Simulation summary

| Compound | Case | Method | Remark | Thermochemical reaction threshold ΔE(0 K) [eV] |
|---|---|---|---|---|
| gas-phase dissociative ionization e⁻ + SiF3(iPr-amd) → SiF2(iPr-amd)⁺ + F + 2 e⁻ | iPr-amd: N,N'-diisopropylacetamidinato | r2SCAN-D4//ωB97X-D3(BJ) | not checked against measurements | 11.43 |
| gas-phase dissociative ionization e⁻ + MgCp2(OH2) → MgCp(OH2) + Cp⁺ + 2 e⁻ | - | r2SCAN-D4//ωB97X-D3(BJ) | not checked against measurements | 11.43 |